{"compound": "CaRu2Zn2B", "space_group": "P4/mmm", "method": "HSEsol", "D(E) averaged from about 0.4 eV below to about 0.4 eV above E_F [states/eV per atom]": 0.391}
{"compound": "Zr2Pd2Ag2InAl", "space_group": "P-4m2", "system": "neutral Al-on-In antisite defect (Al(In)), supercell of 32 atoms", "method": "GGA-PBEsol", "D(E) averaged from about 0.4 eV below to about 0.4 eV above E_F [states/eV per atom]": 0.427}